Compound & Space group & Method & Result \\
\hline
I$_{2}$LaO$_{2}$U & P4mm & r2SCAN+rVV10 & zz component of the La electric-field-gradient tensor in its principal axis system 9.32 ×10²¹ V/m²; EFG asymmetry parameter η at the La site 0.19; absolute value of eQV_zz/h at the lanthanum nucleus 46.4 MHz; highest La NQR frequency 9.91 MHz; zz component of the O electric-field-gradient tensor in its principal axis system -0.84 ×10²¹ V/m²; EFG asymmetry parameter η at the O site 0.09 \\
Au$_{5}$Cu$_{2}$Ga & I4/mmm & DFT-r2SCAN & zz component of the Cu electric-field-gradient tensor in its principal axis system 2.10 ×10²¹ V/m²; EFG asymmetry parameter η at the Cu site 0.28; absolute value of eQV_zz/h at the copper nucleus 11.2 MHz; highest Cu NQR frequency 5.66 MHz \\
BaBiO2I & Cmcm & DFT-r2SCAN & zz component of the I electric-field-gradient tensor in its principal axis system 5.31 ×10²¹ V/m²; EFG asymmetry parameter η at the I site 0.18; absolute value of eQV_zz/h at the iodine nucleus 88.3 MHz; highest I NQR frequency 26.3 MHz \\
Cs$_{2}$InP & Amm2 & r2SCAN+rVV10 & zz component of the In electric-field-gradient tensor in its principal axis system 31.7 ×10²¹ V/m²; EFG asymmetry parameter η at the In site 0.28; absolute value of eQV_zz/h at the indium nucleus 591 MHz; highest In NQR frequency 97.8 MHz; zz component of the P electric-field-gradient tensor in its principal axis system -1.77 ×10²¹ V/m²; EFG asymmetry parameter η at the P site 0.17 \\
Ga$_{2}$La$_{3}$Zn$_{9}$ & Immm & DFT-r2SCAN & zz component of the Ga electric-field-gradient tensor in its principal axis system 5.01 ×10²¹ V/m²; EFG asymmetry parameter η at the Ga site 0.23; absolute value of eQV_zz/h at the gallium nucleus 20.7 MHz; highest Ga NQR frequency 10.5 MHz \\
Tl3HCl4 & Pmn21 & r2SCAN+rVV10 & zz component of the H electric-field-gradient tensor in its principal axis system 0.61 ×10²¹ V/m²; EFG asymmetry parameter η at the H site 0.00; absolute value of eQV_zz/h at the hydrogen nucleus 0.042 MHz; highest H NQR frequency 0.032 MHz \\
AcRb$_{2}$S$_{4}$Y & P2/m & r2SCAN+rVV10 & zz component of the Y electric-field-gradient tensor in its principal axis system 2.93 ×10²¹ V/m²; EFG asymmetry parameter η at the Y site 0.17; zz component of the Ac electric-field-gradient tensor in its principal axis system 18.1 ×10²¹ V/m²; EFG asymmetry parameter η at the Ac site 0.67 \\
Ga$_{2}$Zn$_{3}$ & R-3m & DFT-r2SCAN & zz component of the Ga electric-field-gradient tensor in its principal axis system 2.34 ×10²¹ V/m²; EFG asymmetry parameter η at the Ga site 0.00; absolute value of eQV_zz/h at the gallium nucleus 9.69 MHz; highest Ga NQR frequency 4.84 MHz \\
Se$_{2}$Y & P2$_{1}$/c & DFT-r2SCAN & zz component of the Y electric-field-gradient tensor in its principal axis system -3.07 ×10²¹ V/m²; EFG asymmetry parameter η at the Y site 0.52 \\
InO$_{6}$Rb$_{3}$Y$_{2}$ & C2/m & DFT-r2SCAN & zz component of the Y electric-field-gradient tensor in its principal axis system 9.19 ×10²¹ V/m²; EFG asymmetry parameter η at the Y site 0.00; zz component of the In electric-field-gradient tensor in its principal axis system 5.30 ×10²¹ V/m²; EFG asymmetry parameter η at the In site 0.00; absolute value of eQV_zz/h at the indium nucleus 98.8 MHz; highest In NQR frequency 16.5 MHz \\
Ag$_{2}$Br$_{6}$Cs$_{2}$Sr & C2/m & r2SCAN+rVV10 & zz component of the Cs electric-field-gradient tensor in its principal axis system -1.14 ×10²¹ V/m²; EFG asymmetry parameter η at the Cs site 0.07; absolute value of eQV_zz/h at the cesium nucleus 0.095 MHz; highest Cs NQR frequency 0.020 MHz; zz component of the Ag electric-field-gradient tensor in its principal axis system 12.5 ×10²¹ V/m²; EFG asymmetry parameter η at the Ag site 0.48 \\
Rh2VAl & P4/mmm & DFT-r2SCAN & zz component of the Rh electric-field-gradient tensor in its principal axis system 3.60 ×10²¹ V/m²; EFG asymmetry parameter η at the Rh site 0.06; zz component of the V electric-field-gradient tensor in its principal axis system 0.77 ×10²¹ V/m²; EFG asymmetry parameter η at the V site 0.14; absolute value of eQV_zz/h at the vanadium nucleus 0.967 MHz; highest V NQR frequency 0.207 MHz \\
GaMg$_{2}$Sr & P4/nmm & DFT-r2SCAN & zz component of the Sr electric-field-gradient tensor in its principal axis system 3.68 ×10²¹ V/m²; EFG asymmetry parameter η at the Sr site 0.00; absolute value of eQV_zz/h at the strontium nucleus 27.2 MHz; highest Sr NQR frequency 4.53 MHz; zz component of the Ga electric-field-gradient tensor in its principal axis system -0.72 ×10²¹ V/m²; EFG asymmetry parameter η at the Ga site 0.00 \\
AgCaSr$_{2}$ & P4mm & DFT-r2SCAN & zz component of the Ca electric-field-gradient tensor in its principal axis system 0.78 ×10²¹ V/m²; EFG asymmetry parameter η at the Ca site 0.00; absolute value of eQV_zz/h at the calcium nucleus 0.774 MHz; highest Ca NQR frequency 0.166 MHz; zz component of the Ag electric-field-gradient tensor in its principal axis system 0.05 ×10²¹ V/m²; EFG asymmetry parameter η at the Ag site 0.00 \\
BiS$_{2}$Sc & P3m1 & r2SCAN+rVV10 & zz component of the Bi electric-field-gradient tensor in its principal axis system 73.6 ×10²¹ V/m²; EFG asymmetry parameter η at the Bi site 0.00; absolute value of eQV_zz/h at the bismuth nucleus 751 MHz; highest Bi NQR frequency 125 MHz; zz component of the Sc electric-field-gradient tensor in its principal axis system -0.48 ×10²¹ V/m²; EFG asymmetry parameter η at the Sc site 0.00 \\
Cs2RbCr2Cl7 & I4/mmm & r2SCAN+U+rVV10 & zz component of the Cs electric-field-gradient tensor in its principal axis system 0.23 ×10²¹ V/m²; EFG asymmetry parameter η at the Cs site 0.00; absolute value of eQV_zz/h at the cesium nucleus 0.019 MHz; highest Cs NQR frequency 0.004 MHz; zz component of the Rb electric-field-gradient tensor in its principal axis system 0.02 ×10²¹ V/m²; zz component of the Cr electric-field-gradient tensor in its principal axis system 1.06 ×10²¹ V/m² \\
RbCuMnSe2 & I-4m2 & DFT-r2SCAN & zz component of the Rb electric-field-gradient tensor in its principal axis system -1.81 ×10²¹ V/m²; EFG asymmetry parameter η at the Rb site 0.01; absolute value of eQV_zz/h at the rubidium nucleus 5.84 MHz; highest Rb NQR frequency 2.92 MHz; zz component of the Cu electric-field-gradient tensor in its principal axis system -0.30 ×10²¹ V/m²; EFG asymmetry parameter η at the Cu site 0.01 \\
Ba$_{2}$CuPd & P2$_{1}$/m & DFT-r2SCAN & zz component of the Pd electric-field-gradient tensor in its principal axis system 6.36 ×10²¹ V/m²; EFG asymmetry parameter η at the Pd site 0.56; absolute value of eQV_zz/h at the palladium nucleus 102 MHz; highest Pd NQR frequency 28.9 MHz; zz component of the Cu electric-field-gradient tensor in its principal axis system 4.82 ×10²¹ V/m²; EFG asymmetry parameter η at the Cu site 0.70 \\
AgBa$_{3}$Sr & P2$_{1}$/m & DFT-r2SCAN & zz component of the Sr electric-field-gradient tensor in its principal axis system -2.37 ×10²¹ V/m²; EFG asymmetry parameter η at the Sr site 0.97; absolute value of eQV_zz/h at the strontium nucleus 17.5 MHz; highest Sr NQR frequency 2.68 MHz; zz component of the Ag electric-field-gradient tensor in its principal axis system 5.93 ×10²¹ V/m²; EFG asymmetry parameter η at the Ag site 0.40 \\
Hf8Rh3Ag & P4/mmm & DFT-r2SCAN & zz component of the Ag electric-field-gradient tensor in its principal axis system -6.46 ×10²¹ V/m²; EFG asymmetry parameter η at the Ag site 0.00 \\
C41H35FeNP2 & P1 & r2SCAN+rVV10 & zz component of the N electric-field-gradient tensor in its principal axis system -7.28 ×10²¹ V/m²; EFG asymmetry parameter η at the N site 0.36; absolute value of eQV_zz/h at the nitrogen nucleus 3.60 MHz; highest N NQR frequency 3.02 MHz; zz component of the Fe electric-field-gradient tensor in its principal axis system 7.43 ×10²¹ V/m²; EFG asymmetry parameter η at the Fe site 0.53 \\
Bi$_{6}$InMg$_{7}$ & R3 & r2SCAN+rVV10 & zz component of the In electric-field-gradient tensor in its principal axis system 1.46 ×10²¹ V/m²; EFG asymmetry parameter η at the In site 0.00; absolute value of eQV_zz/h at the indium nucleus 27.2 MHz; highest In NQR frequency 4.53 MHz \\
K2Sn3Cl8 & C2/m & r2SCAN+rVV10 & zz component of the K electric-field-gradient tensor in its principal axis system 0.74 ×10²¹ V/m²; EFG asymmetry parameter η at the K site 0.71; absolute value of eQV_zz/h at the potassium nucleus 1.08 MHz; highest K NQR frequency 0.583 MHz \\
C$_{36}$H$_{30}$Br$_{2}$MnO$_{2}$P$_{2}$ & P1 & r2SCAN+rVV10 & zz component of the Mn electric-field-gradient tensor in its principal axis system 1.80 ×10²¹ V/m²; EFG asymmetry parameter η at the Mn site 0.28; absolute value of eQV_zz/h at the manganese nucleus 14.4 MHz; highest Mn NQR frequency 4.24 MHz \\
LiAgPdBr6 & P-31c & r2SCAN+rVV10 & zz component of the Br electric-field-gradient tensor in its principal axis system 53.3 ×10²¹ V/m²; EFG asymmetry parameter η at the Br site 0.42; absolute value of eQV_zz/h at the bromine nucleus 398 MHz; highest Br NQR frequency 205 MHz \\
AgF$_{6}$MgTl & P4$_{2}$nm & DFT-r2SCAN & zz component of the Tl electric-field-gradient tensor in its principal axis system 6.46 ×10²¹ V/m²; EFG asymmetry parameter η at the Tl site 0.39; zz component of the Ag electric-field-gradient tensor in its principal axis system -3.09 ×10²¹ V/m²; EFG asymmetry parameter η at the Ag site 0.70; zz component of the Mg electric-field-gradient tensor in its principal axis system 0.37 ×10²¹ V/m²; EFG asymmetry parameter η at the Mg site 0.34 \\
EuLu$_{2}$O$_{4}$ & Pnma & DFT-r2SCAN & zz component of the Eu electric-field-gradient tensor in its principal axis system -5.05 ×10²¹ V/m²; EFG asymmetry parameter η at the Eu site 0.79; absolute value of eQV_zz/h at the europium nucleus 110 MHz; highest Eu NQR frequency 30.2 MHz \\
As$_{2}$P$_{3}$SY$_{6}$ & C2/m & DFT-r2SCAN & zz component of the As electric-field-gradient tensor in its principal axis system 0.67 ×10²¹ V/m²; EFG asymmetry parameter η at the As site 0.34; absolute value of eQV_zz/h at the arsenic nucleus 5.02 MHz; highest As NQR frequency 2.56 MHz; zz component of the S electric-field-gradient tensor in its principal axis system -0.79 ×10²¹ V/m²; EFG asymmetry parameter η at the S site 0.59 \\
NiPdPt$_{4}$ & P4/mmm & DFT-r2SCAN & zz component of the Ni electric-field-gradient tensor in its principal axis system 2.14 ×10²¹ V/m²; EFG asymmetry parameter η at the Ni site 0.00; absolute value of eQV_zz/h at the nickel nucleus 8.37 MHz; highest Ni NQR frequency 4.19 MHz \\
CaCu$_{3}$O$_{12}$Rh$_{4}$ & Im-3 & DFT-r2SCAN & zz component of the Ca electric-field-gradient tensor in its principal axis system 0.00 ×10²¹ V/m²; zz component of the Cu electric-field-gradient tensor in its principal axis system -9.11 ×10²¹ V/m²; EFG asymmetry parameter η at the Cu site 0.29; absolute value of eQV_zz/h at the copper nucleus 48.4 MHz; highest Cu NQR frequency 24.6 MHz; zz component of the Rh electric-field-gradient tensor in its principal axis system -2.50 ×10²¹ V/m² \\
LuCmSe$_{3}$ & Cmcm & r2SCAN+rVV10 & zz component of the Lu electric-field-gradient tensor in its principal axis system -7.03 ×10²¹ V/m²; EFG asymmetry parameter η at the Lu site 0.16; absolute value of eQV_zz/h at the lutetium nucleus 593 MHz; highest Lu NQR frequency 127 MHz \\
O$_{2}$SrZn & R-3m & DFT-r2SCAN & zz component of the Sr electric-field-gradient tensor in its principal axis system 4.96 ×10²¹ V/m²; EFG asymmetry parameter η at the Sr site 0.00; absolute value of eQV_zz/h at the strontium nucleus 36.6 MHz; highest Sr NQR frequency 6.10 MHz; zz component of the Zn electric-field-gradient tensor in its principal axis system -21.6 ×10²¹ V/m²; EFG asymmetry parameter η at the Zn site 0.00 \\